Formula	Symmetry	System	Functional	Remark	Result	expt.
InAlPSb	R3m	Ge substituting for Sb, 25% Ge	PBE	-	average DOS within approximately ±0.4 eV of the Fermi level 0.149 states/eV per atom	-
rock-salt InN	Fm3̄m	neutral interstitial boron, 32-atom cell	PBE+D3(BJ)	doubtful	average DOS within approximately ±0.4 eV of the Fermi level 0.075 states/eV per atom	-
Mg₂CdZnS₄	P3m1	(112̄0) slab, 10.1 Å film	PBE	-	surface energy γ 0.42 J/m^2	-
ordered InP₀.₅Sb₀.₅	R3m	tellurium dopant on an antimony site, 1 in 7	PBEsol	-	lattice parameter a 4.405 Å; unit-cell parameter c 21.53 Å; ⟨dNN⟩ (dopant site, 4-fold coordination) 2.883 Å; relative change in mean atomic volume 1.004 %	-
NiCu₅	C2/m	(010) slab, 3.6 Å film	PBEsol	doubtful: it includes the strain energy of another functional's geometry	surface energy γ 1.92 J/m^2	-
TiMoN2	P-3m1	-	PBE	doubtful	average DOS within approximately ±0.2 eV of the Fermi level 0.270 states/eV per atom; ⟨vF⟩ 3.470 10⁵ m/s	-
Pt₃NiAl₆	P3m1	(112̄0) slab, 8.3 Å film	PBEsol	-	work function φ 4.81 eV	-
Be₄CuAl	Cm	neutral beryllium vacancy defect (12-fold site), under -4.5% of biaxial strain in the (110) plane, 36-atom cell	PBE	-	average outward relaxation of the first-neighbor shell around the defect -0.014 Å; greatest distance moved by any host atom 0.099 Å	-
ordered W₀.₅Mo₀.₅Te₂	Pmmn	two-dimensional (2D) nanosheet, 1 layer	HSE06@PBE	-	computed min. direct gap 1.497 eV	-
rock-salt ZnO	-	(001) slab, 12.8 Å film	HSE06@PBE	-	computed bandgap 2.55 eV	bulk ZnO (P63mc): band gap 3.4 eV (298 K)
ReTe₂	Pa3̄	-	PBEsol	-	average volume per atom 22.9 Å^3/atom	-
HfTa₃Se₃O₅	Pmm2	-	MACE-MPA-0 (machine-learned potential)	doubtful: the cell and its end members may not have kept one structure	mixing energy relative to HfTa₃O₈ and HfTa₃Se₈ in the Pmmm structure 66.59 meV/atom	-
ordered Ge₁.₅Sn₁.₅N₄	C2	-	PET-MAD-S 1.6 (machine-learned potential)	-	formation energy 0.07 eV atom⁻¹	-
HfSnO4	Cmmm	(010) surface, 6.8 Å film	PBEsol	-	surface energy γ 1.07 J/m^2	-
BiSbTe₃	-	two-dimensional (2D) nanosheet	PBEsol	-	VBM depth below vacuum 5.14 eV	-
MoN	P63/mmc	(10-10) surface, 9.8 Å film	PBEsol	-	surface energy γ 2.26 J/m^2	-
antifluorite Mg2Ge	Fm-3m	neutral Ge-on-Mg antisite, 24-atom cell	vdW-DF-C09	-	computed ε(lowest unoccupied) − ε(highest occupied) 0.000 eV	-
In5P2As3	Imm2	-	GFN1-xTB (tight binding)	-	polycrystalline shear modulus in the Voigt-Reuss-Hill approximation 18.17 GPa; aggregate Young's modulus Y (VRH) 49.38 GPa; maximum zone-centre phonon frequency ω_max of the modelled cell 336.9 cm^-1; νH 0.359; Vickers hardness (empirical model) 2.743 GPa; aggregate compressional wave velocity VP 3.979 km s⁻¹	-
Co₂ZrSi₂	I4/mmm	(100) slab, 3.7 Å film	PET-OMat-S (machine-learned potential)	-	surface energy γ 2.27 J/m^2	-
TiNb₂N₃	Cmcm	(010) slab, 15.3 Å film	r²SCAN	-	work function φ 3.71 eV	-
MoSeTe	P6̄m2	bismuth dopant on a tellurium site, 1 in 8	r2SCAN+D3(BJ)	-	substitutional energy 1.39 eV	-
TaNbAsP	Imm2	-	vdW-DF-cx	-	average DOS within approximately ±0.4 eV of the Fermi level 0.230 states/eV per atom	-
BiPd	P6₃/mmc	(112̄0) slab, 6.4 Å film	PBEsol	-	surface energy γ 0.91 J/m^2	-
VNbN₂	Cmc2₁	(110) slab, 3.9 Å film	r2SCAN+SOC	doubtful: it includes the strain energy of another functional's geometry	surface energy γ 2.91 J/m^2	-
zinc-blende Si₀.₅Sn₀.₅	-	(110) slab, 10.7 Å film, hydrogen-capped	HSE06@PBE	-	computed bandgap 1.56 eV	-
ordered Zr₀.₅Ti₀.₅	P3̄m1	-	PBEsol	-	average DOS within approximately ±0.2 eV of the Fermi level 1.046 states/eV per atom; ⟨vF⟩ 2.485 10⁵ m/s	-
wolframite NiWO₄	-	neutral tungsten-on-nickel antisite, 24-atom cell	r2SCAN+rVV10	not the ground state; doubtful: the result may have an error that comes from the set-up or the analysis	largest local magnetic moment (spin contribution) 1.559 Bohr magnetons	-
ZnSiO₃	C2/m	neutral zinc vacancy defect, 30-atom cell	PBE	-	average outward relaxation of the first-neighbor shell around the defect 0.087 Å; greatest distance moved by any host atom 0.251 Å	-
BaCeO3	Pnma	(001) surface, 12.4 Å film	r²SCAN	-	EA 3.03 eV	-
CrSiTe3	-	neutral Si-on-Cr antisite in a sheet, 30-atom cell, from the pure elements	LAK	doubtful: it includes the strain energy of another functional's geometry	energy of formation 2.09 eV	-
SnSi2Ge3	I-4m2	-	LDA	doubtful: it includes the strain energy of another functional's geometry	formation energy 0.10 eV atom⁻¹	-
Ga₂AlPAs₂	Pm	-	PET-MAD-S 1.6 (machine-learned potential)	-	bulk modulus 69 GPa	-